First-principles data

According to r2SCAN+U, CaV$_2$O$_4$ (space group #11) has a calculated minimum direct band gap of 1.38 eV. Experiment gives CaV2O4 (Pnma) an optical gap of 0.07 eV (onset of optical conductivity, optical conductivity from reflectivity).